First-principles data

2H-WSe₂ (P63/mmc) with 12.5% of the W atoms replaced by V (2.0×10²¹ cm⁻³), bulk layered crystal, periodic array of neutral dopants, at the undoped r2SCAN+rVV10 lattice, no spin-orbit coupling by LAK on r2SCAN+rVV10 geometries (remark: the same calculation in HSE06 missed its lab check) → computed hole-induced band gap change in the pristine host (jellium model, equal carrier density) 0.001 eV
2H-CdSe (P6₃mc) with Br substituting for 1.39% of the Se, 2.4×10²⁰ cm⁻³, periodic array of neutral dopants, at the undoped r2SCAN+rVV10 lattice, no spin-orbit coupling by TASK on r2SCAN geometries (remark: the same calculation in HSE06 missed its lab check) → computed Δ(E_C − E_V) of the pristine host with the same density n of jellium-compensated electrons -0.020 eV, increase in the absorption threshold energy on adding the same number of electrons to the undoped host in jellium 0.759 eV, optical effective mass of the undoped host with the same number of electrons added in a jellium background 0.274 mₑ, unscreened ħω_p (undoped host, same electron count, jellium background) 1.11 eV
ZnSe (F-43m) with Cl on 3.12% of the Se sites (6.9×10²⁰ cm⁻³), periodic array of neutral dopants, at the undoped r2SCAN lattice, no spin-orbit coupling by HSE06 on r2SCAN geometries (remark: this method missed its lab check) → computed Δ(E_C − E_V) of the pristine host with the same density n of jellium-compensated electrons -0.075 eV
Si3Ge (P-4m2) with Ga on 0.694% of the Si sites (2.5×10²⁰ cm⁻³), ordered alloy, periodic array of neutral dopants, site beside 2 Si and 2 Ge, at the undoped r2SCAN lattice, site symmetry mm2, no spin-orbit coupling by LAK on r2SCAN geometries (remark: the same calculation in HSE06 missed its lab check; another form is close in energy, and other methods may prefer it) → computed hole-induced band gap change in the pristine host (jellium model, equal carrier density) 0.005 eV, optical mass m_opt with the acceptors replaced by host atoms and jellium at the same hole count 0.331 mₑ, ħω_p (unscreened, undoped host with jellium background, equal hole density) 1.02 eV
ZnTe (F-43m) with Cl on 1.56% of the Te sites (2.8×10²⁰ cm⁻³), periodic array of neutral dopants, at the undoped r2SCAN+rVV10 lattice, no spin-orbit coupling by r2SCAN (remark: the same calculation in HSE06 missed its lab check) → computed Δ(E_C − E_V) of the pristine host with the same density n of jellium-compensated electrons -0.004 eV
SnO₂:Br (P42/mnm, 1.04% of O sites, [Br] = 5.7×10²⁰ cm⁻³), periodic array of neutral dopants, at the undoped r2SCAN lattice, site symmetry mm2, no spin-orbit coupling by TASK on r2SCAN geometries (remark: the same calculation in HSE06 missed its lab check; another form is close in energy, and other methods may prefer it) → computed Δ(E_C − E_V) of the pristine host with the same density n of jellium-compensated electrons -0.010 eV, increase in the absorption threshold energy on adding the same number of electrons to the undoped host in jellium 0.949 eV, optical effective mass of the undoped host with the same number of electrons added in a jellium background 0.357 mₑ, unscreened ħω_p (undoped host, same electron count, jellium background) 1.49 eV
Ce-doped ZnO (P63mc, 2.08% of Zn sites substituted, 8.8×10²⁰ cm⁻³), periodic array of neutral dopants, at the undoped r2SCAN lattice, site symmetry m, no spin-orbit coupling by r2SCAN (remark: the same calculation in HSE06 missed its lab check; another form is close in energy, and other methods may prefer it; the relaxation didn't fully converge) → computed Δ(E_C − E_V) of the pristine host with the same density n of jellium-compensated electrons -0.018 eV, increase in the absorption threshold energy on adding the same number of electrons to the undoped host in jellium 1.162 eV, optical effective mass of the undoped host with the same number of electrons added in a jellium background 0.437 mₑ, unscreened ħω_p (undoped host, same electron count, jellium background) 1.67 eV
bulk ZnO (P63mc) in which phosphorus occupies 6.25% of the zinc positions (impurity density 2.6×10²¹ cm⁻³), periodic array of neutral dopants, at the undoped r2SCAN lattice, site symmetry m, no spin-orbit coupling by TASK on r2SCAN geometries (remark: the same calculation in HSE06 missed its lab check) → computed Δ(E_C − E_V) of the pristine host with the same density n of jellium-compensated electrons -0.145 eV, increase in the absorption threshold energy on adding the same number of electrons to the undoped host in jellium 1.833 eV, optical effective mass of the undoped host with the same number of electrons added in a jellium background 0.556 mₑ, unscreened ħω_p (undoped host, same electron count, jellium background) 2.56 eV
γ-InSe:Br (R3m) with 3.12% of Se replaced by Br (5.3 × 10^20 cm^-3), bulk layered crystal, periodic array of neutral dopants, site beside 3 In (in its layer's upper half, along z), at the undoped r2SCAN+rVV10 lattice, site symmetry 3m, no spin-orbit coupling by HSE06 on r2SCAN+rVV10 geometries (remark: this method missed its lab check; another form is close in energy, and other methods may prefer it) → computed Δ(E_C − E_V) of the pristine host with the same density n of jellium-compensated electrons -0.030 eV
SiGe (F-43m) at a substitutional Zn doping level of 3.7×10²⁰ cm⁻³ (Ge-site dopant fraction x = 1.56%), ordered alloy, periodic array of neutral dopants, at the undoped r2SCAN lattice, no spin-orbit coupling by LAK on r2SCAN geometries (remark: the same calculation in HSE06 missed its lab check) → computed hole-induced band gap change in the pristine host (jellium model, equal carrier density) 0.015 eV, optical mass m_opt with the acceptors replaced by host atoms and jellium at the same hole count 0.335 mₑ, ħω_p (unscreened, undoped host with jellium background, equal hole density) 1.74 eV
ZnSe (F-43m) at a substitutional I doping level of 3.4×10²⁰ cm⁻³ (Se-site dopant fraction x = 1.56%), periodic array of neutral dopants, at the undoped r2SCAN lattice, no spin-orbit coupling by TASK on r2SCAN geometries (remark: the same calculation in HSE06 missed its lab check) → computed Δ(E_C − E_V) of the pristine host with the same density n of jellium-compensated electrons -0.018 eV, increase in the absorption threshold energy on adding the same number of electrons to the undoped host in jellium 0.831 eV, optical effective mass of the undoped host with the same number of electrons added in a jellium background 0.320 mₑ, unscreened ħω_p (undoped host, same electron count, jellium background) 1.22 eV
GaAlAs₂ (P-4m2) doped with tellurium to 6.8×10²⁰ cm⁻³ (3.12% of the arsenic sites), ordered alloy, periodic array of neutral dopants, at the undoped r2SCAN lattice, no spin-orbit coupling by r2SCAN (remark: the same calculation in HSE06 missed its lab check) → computed Δ(E_C − E_V) of the pristine host with the same density n of jellium-compensated electrons -0.003 eV
Fd-3m Si with [Be_Si] = 1.5×10²¹ cm⁻³ (3.12% of lattice sites), periodic array of neutral dopants, at the undoped r2SCAN lattice, no spin-orbit coupling by LAK on r2SCAN geometries (remark: the same calculation in HSE06 missed its lab check) → computed hole-induced band gap change in the pristine host (jellium model, equal carrier density) 0.064 eV, optical mass m_opt with the acceptors replaced by host atoms and jellium at the same hole count 0.456 mₑ, ħω_p (unscreened, undoped host with jellium background, equal hole density) 3.06 eV
GaP (F-43m) at a substitutional Zn doping level of 3.9×10²⁰ cm⁻³ (Ga-site dopant fraction x = 1.56%), periodic array of neutral dopants, at the undoped r2SCAN lattice, no spin-orbit coupling by LAK on r2SCAN geometries (remark: the same calculation in HSE06 missed its lab check) → computed hole-induced band gap change in the pristine host (jellium model, equal carrier density) 0.011 eV, optical mass m_opt with the acceptors replaced by host atoms and jellium at the same hole count 0.474 mₑ, ħω_p (unscreened, undoped host with jellium background, equal hole density) 1.06 eV
InGaZnO4 (R3m) with W on 6.25% of the Ga sites (7.7×10²⁰ cm⁻³), crystal with Ga and Zn in separate layers, periodic array of neutral dopants, at the undoped r2SCAN lattice, site symmetry 3m, no spin-orbit coupling by r2SCAN (remark: the same calculation in HSE06 missed its lab check; another form is close in energy, and other methods may prefer it) → computed Δ(E_C − E_V) of the pristine host with the same density n of jellium-compensated electrons -0.001 eV, increase in the absorption threshold energy on adding the same number of electrons to the undoped host in jellium 1.007 eV, optical effective mass of the undoped host with the same number of electrons added in a jellium background 0.390 mₑ, unscreened ħω_p (undoped host, same electron count, jellium background) 1.65 eV
rutile GeO₂ (P42/mnm) with a 1.04% Cl fraction on the O sublattice (7.5×10²⁰ cm⁻³), periodic array of neutral dopants, at the undoped r2SCAN lattice, no spin-orbit coupling by r2SCAN (remark: the same calculation in HSE06 missed its lab check) → computed Δ(E_C − E_V) of the pristine host with the same density n of jellium-compensated electrons 0.001 eV, increase in the absorption threshold energy on adding the same number of electrons to the undoped host in jellium 1.050 eV, optical effective mass of the undoped host with the same number of electrons added in a jellium background 0.412 mₑ, unscreened ħω_p (undoped host, same electron count, jellium background) 1.58 eV
Si₃Ge (P-4m2) doped with aluminum to 1.9×10²⁰ cm⁻³ (0.521% of the silicon sites), ordered alloy, periodic array of neutral dopants, site beside 2 Si and 2 Ge, at the undoped r2SCAN lattice, site symmetry mm2, no spin-orbit coupling by r2SCAN (remark: the same calculation in HSE06 missed its lab check; another form is close in energy, and other methods may prefer it) → computed hole-induced band gap change in the pristine host (jellium model, equal carrier density) 0.004 eV, optical mass m_opt with the acceptors replaced by host atoms and jellium at the same hole count 0.315 mₑ, ħω_p (unscreened, undoped host with jellium background, equal hole density) 0.908 eV
Zr-doped Zn₂SnO₄ (P₄₁₂₂) with 3.12% of the Zn sites substituted (7.7×10²⁰ cm⁻³), periodic array of neutral dopants, site beside 6 O, at the undoped r2SCAN lattice, site symmetry 2, no spin-orbit coupling by TASK on r2SCAN geometries (remark: the same calculation in HSE06 missed its lab check; another form is close in energy, and other methods may prefer it) → computed Δ(E_C − E_V) of the pristine host with the same density n of jellium-compensated electrons -0.054 eV, increase in the absorption threshold energy on adding the same number of electrons to the undoped host in jellium 1.244 eV, optical effective mass of the undoped host with the same number of electrons added in a jellium background 0.482 mₑ, unscreened ħω_p (undoped host, same electron count, jellium background) 2.10 eV
F-43m phase of InAs with Ca-for-In substitution at 6.25% of the In positions (doping level 1.1×10²¹ cm⁻³), periodic array of neutral dopants, at the undoped r2SCAN+rVV10 lattice, no spin-orbit coupling by HSE06 on r2SCAN geometries (remark: this method missed its lab check) → computed hole-induced band gap change in the pristine host (jellium model, equal carrier density) -0.011 eV, increase in the absorption threshold energy on adding the same number of holes to the undoped host in jellium 0.585 eV, optical mass m_opt with the acceptors replaced by host atoms and jellium at the same hole count 0.478 mₑ, ħω_p (unscreened, undoped host with jellium background, equal hole density) 1.79 eV